Crystal, Case, Method, Remark, Result
decomposition of adsorbed Si2H6 to adsorbed SiH3SiH2 and adsorbed H on silicon-terminated HfSi(210) (indexed with b < c < a), -, optB88-vdW//rev-vdW-DF2, not checked against measurements; an adsorbate has partly split, "energy change of the surface reaction, each species adsorbed on its own -0.16 eV"
LiF(100), "ligand transfer F* + Si(CH3)3(OCH3) → OCH3* + SiF(CH3)3, which hands OCH3 to a top Li atom (originally bonded to 5 F), 1.18 nm² cell", r2SCAN+rVV10, -, Bader atomic charge of the reacting lithium atom in the transition-state structure 0.91 e; Bader atomic charge of the reacting fluorine atom in the transition-state structure -0.92 e; Bader atomic charge of the reacting silicon atom in the transition-state structure 3.02 e; Bader atomic charge of the reacting oxygen atom in the transition-state structure -1.31 e
amorphous InGaZnO4 (cooled at 3 K/ps), "O atom (neighbours Ga at 1.86 Å (which has 4 O), Ga at 1.98 Å (6 O), In at 2.19 Å (6 O); 2.5 Å from the defect) at interstitial H (charge -1; as H on metal; nearest metals In at 1.8 Å, Zn at 2.5 Å, Ga at 2.9 Å, In at 3.1 Å and Ga at 3.1 Å)", DFT-r2SCAN, such values missed their lab check; a learned potential made the glass; usually not the lowest form at this charge; includes a lasting rearrangement of the glass, ¹⁷O quadrupolar coupling constant C_Q 5.33 MHz; electric field gradient asymmetry parameter 0.40
H_i in a-In-Sn-O (In:Sn = 5:1), "155-atom sample no. 2, Fermi level at the conduction band minimum, against ½H2", DFT-r2SCAN, "a learned potential made the glass; the activation energy is too high, to judge by measurements on In-Ga-Zn oxides", "formation energy of the most stable site plus percolation barrier for migration, charge +1 -0.62 eV"